{"compound": "gas-phase electron–AlCl3(PH3) collision process yielding the AlCl2(PH3)⁺ fragment ion, a neutral Cl atom and 2 free electrons", "method": "CCSD(T)//ωB97X-D3(BJ)", "remark": "not checked against measurements", "thermodynamic energy threshold E_thr at 0 K [eV]": 11.46}